Simulation summary

According to LDA, α-Zr has a N(E) within ~0.2 eV of EF of 1.038 states/eV per atom and an average vF of 3.337 10⁵ m/s.
At the optB86b-vdW level, fluorite-type PtAl2 (Fm-3m) shows a N(E) within ~0.2 eV of EF of 0.395 states/eV per atom and an average vF of 9.877 10⁵ m/s.
At the PBEsol level, VZr₂N₃ (I4/mmm) (remark: not the ground state) shows a N(E) within ~0.2 eV of EF of 0.543 states/eV per atom, a spin polarization P close to the Fermi level of 34.69 %, a Hill shear modulus of 142.2 GPa, a polycrystalline Young's modulus (Hill) of 358.5 GPa, an elastic stiffness c11 of 449.1 GPa and an elastic stiffness c12 of 202.0 GPa.
According to PBE, MoCo₂Ag (P4/mmm) has a N(E) within ~0.2 eV of EF of 1.263 states/eV per atom and an average vF of 2.327 10⁵ m/s.
According to optB88-vdW, B2 CaHg has a N(E) within ~0.2 eV of EF of 0.620 states/eV per atom and an average vF of 7.278 10⁵ m/s.
At the LDA level, fcc LaH₃ shows a N(E) within ~0.2 eV of EF of 0.088 states/eV per atom.
At the SCAN level, Li₂RhGa (F4̄3m) shows a N(E) within ~0.2 eV of EF of 0.307 states/eV per atom and an average vF of 8.317 10⁵ m/s.
According to PBEsol, NbZr3N4 (P4/mmm) has a N(E) within ~0.2 eV of EF of 0.368 states/eV per atom.
At the PBE level, hcp Cd shows a N(E) within ~0.2 eV of EF of 0.281 states/eV per atom and an average vF of 12.36 10⁵ m/s.
At the PBE level, TiRuAgAl (I4̄m2) shows a N(E) within ~0.2 eV of EF of 0.694 states/eV per atom and an average vF of 3.325 10⁵ m/s.
At the PBEsol level, FeSb (P6₃/mmc) (remark: not the ground state) shows a N(E) within ~0.2 eV of EF of 0.873 states/eV per atom, an average vF of 3.245 10⁵ m/s, a spin polarization P close to the Fermi level of -36.24 % and a largest single-site spin moment (m_max) of 1.201 Bohr magnetons.
At the WC level, MoAs (I4₁md) shows a N(E) within ~0.2 eV of EF of 0.706 states/eV per atom and an average vF of 3.405 10⁵ m/s.
According to r²SCAN, Hf₂Ge (I4/mcm) (-2.4% equibiaxial strain in (001)) (remark: doubtful: the k-mesh, or the interpolation on it, may be too coarse) has a N(E) within ~0.2 eV of EF of 0.398 states/eV per atom.
According to WC, CaCu₂Si₂ (I4/mmm) has a N(E) within ~0.2 eV of EF of 0.304 states/eV per atom.
According to PBEsol, HfZrCAs (P3m1) has a N(E) within ~0.2 eV of EF of 0.655 states/eV per atom, an average vF of 3.042 10⁵ m/s, a Hill shear modulus of 48.32 GPa, a polycrystalline Young's modulus (Hill) of 132.3 GPa, an elastic stiffness c11 of 251.0 GPa and an elastic stiffness c12 of 110.6 GPa.
According to PBE+D3, Al4PN3 (R3m) has a N(E) within ~0.2 eV of EF of 0.116 states/eV per atom.